N₂H₄* → NH₂NH* + H* on Mo(321) already carrying 6.3 × 10¹⁴ I adatoms/cm², in-plane cell area 1.11 nm² by optB88-vdW//rev-vdW-DF2 (remark: the same calculation in rev-vdW-DF2 missed its lab check on clean surfaces' barriers; the barrier may be too high, as the path starts above the reactants' lowest state) → activation energy (E_a) relative to the adsorbed reactant state 0.79 eV, reverse barrier referenced to the products adsorbed separately 1.46 eV, E_TS(covered) − E_TS(clean), both relative to the gas phase 0.52 eV